r2SCAN meta-GGA run on Sr2CaTi3O9 (P4/mmm) finished: density = 4.74 g/cm³, energy above competing phases = 23 meV/atom, cohesive energy = 6.44 eV/atom